r2SCAN meta-GGA predicts that BaSrGdNbO6 (P-1, #2) has an average volume of barium atoms by Bader partitioning of 22.4 Å^3, an average volume of strontium atoms by Bader partitioning of 17.4 Å^3, an average volume of gadolinium atoms by Bader partitioning of 14.0 Å^3, an average volume of niobium atoms by Bader partitioning of 8.9 Å^3 and an average volume of oxygen atoms by Bader partitioning of 14.4 Å^3.

r2SCAN meta-GGA predicts that Dion–Jacobson RbCa2Nb3O10 has an average volume of rubidium atoms by Bader partitioning of 28.1 Å^3, an average volume of calcium atoms by Bader partitioning of 12.4 Å^3, an average volume of niobium atoms by Bader partitioning of 9.0 Å^3 and an average volume of oxygen atoms by Bader partitioning of 15.0 Å^3.

r2SCAN+rVV10 gives Tl4Ca3Cl10 (thallium calcium chloride) (I4/mmm, #139) an average volume of thallium atoms by Bader partitioning of 35.0 Å^3, an average volume of calcium atoms by Bader partitioning of 12.2 Å^3 and an average volume of chlorine atoms by Bader partitioning of 33.1 Å^3.

r2SCAN+rVV10 predicts that K4Ba2GeP4 (Cc) has an average volume of potassium atoms by Bader partitioning of 23.6 Å^3, an average volume of barium atoms by Bader partitioning of 29.0 Å^3, an average volume of germanium atoms by Bader partitioning of 16.9 Å^3 and an average volume of phosphorus atoms by Bader partitioning of 41.0 Å^3.

r2SCAN meta-GGA predicts that La3Pt8Cu intermetallic (R3m, #160) has an average volume of lanthanum atoms by Bader partitioning of 19.3 Å^3, an average volume of platinum atoms by Bader partitioning of 19.6 Å^3 and an average volume of copper atoms by Bader partitioning of 15.6 Å^3.

r2SCAN+rVV10 predicts that BaSr2MgSe4 (barium strontium magnesium selenide) (Cmcm, #63) has an average volume of barium atoms by Bader partitioning of 29.2 Å^3, an average volume of strontium atoms by Bader partitioning of 19.3 Å^3, an average volume of magnesium atoms by Bader partitioning of 6.5 Å^3 and an average volume of selenium atoms by Bader partitioning of 42.3 Å^3.

r2SCAN+rVV10 predicts that HgSnBi2 intermetallic (R-3m, #166) has an average volume of mercury atoms by Bader partitioning of 27.8 Å^3, an average volume of tin atoms by Bader partitioning of 28.2 Å^3 and an average volume of bismuth atoms by Bader partitioning of 31.4 Å^3.

r2SCAN meta-GGA gives LiPmSe2 (lithium promethium selenide) (R-3m, #166) an average volume of lithium atoms by Bader partitioning of 4.2 Å^3, an average volume of promethium atoms by Bader partitioning of 18.9 Å^3 and an average volume of selenium atoms by Bader partitioning of 37.6 Å^3.

r2SCAN meta-GGA gives VMoCr2 intermetallic (Fm-3m, #225) an average volume of vanadium atoms by Bader partitioning of 10.9 Å^3, an average volume of molybdenum atoms by Bader partitioning of 17.1 Å^3 and an average volume of chromium atoms by Bader partitioning of 12.4 Å^3.

r2SCAN+rVV10 gives C14H17NO3 (Cc) an average volume of carbon atoms by Bader partitioning of 9.5 Å^3, an average volume of hydrogen atoms by Bader partitioning of 5.9 Å^3, an average volume of oxygen atoms by Bader partitioning of 17.3 Å^3 and an average volume of nitrogen atoms by Bader partitioning of 13.6 Å^3.

r2SCAN meta-GGA predicts that Fe2MnGe (iron manganese germanide) (F-43m, #216) has an average volume of iron atoms by Bader partitioning of 11.9 Å^3, an average volume of manganese atoms by Bader partitioning of 11.1 Å^3 and an average volume of germanium atoms by Bader partitioning of 15.6 Å^3.

r2SCAN meta-GGA gives Li5SbS4Cl2 (Amm2) an average volume of lithium atoms by Bader partitioning of 3.8 Å^3, an average volume of antimony atoms by Bader partitioning of 18.4 Å^3, an average volume of sulfur atoms by Bader partitioning of 33.9 Å^3 and an average volume of chlorine atoms by Bader partitioning of 33.5 Å^3.

r2SCAN meta-GGA predicts that SrCa2PdN (strontium calcium palladium nitride) (P4/mmm, #123) has an average volume of strontium atoms by Bader partitioning of 20.0 Å^3, an average volume of calcium atoms by Bader partitioning of 15.4 Å^3, an average volume of palladium atoms by Bader partitioning of 46.9 Å^3 and an average volume of nitrogen atoms by Bader partitioning of 20.0 Å^3.

r2SCAN+rVV10 predicts that Rb2Hg2Te2S (C2/m) has an average volume of rubidium atoms by Bader partitioning of 29.8 Å^3, an average volume of mercury atoms by Bader partitioning of 28.2 Å^3, an average volume of tellurium atoms by Bader partitioning of 47.4 Å^3 and an average volume of sulfur atoms by Bader partitioning of 31.8 Å^3.

r2SCAN+U gives CuCr2(P2O7)2 (P21/c, #14) an average volume of copper atoms by Bader partitioning of 12.7 Å^3, an average volume of chromium atoms by Bader partitioning of 7.6 Å^3, an average volume of phosphorus atoms by Bader partitioning of 2.8 Å^3 and an average volume of oxygen atoms by Bader partitioning of 15.3 Å^3.

r2SCAN+rVV10 gives α-SnO (P4/nmm, #129) an average volume of tin atoms by Bader partitioning of 21.4 Å^3 and an average volume of oxygen atoms by Bader partitioning of 13.0 Å^3.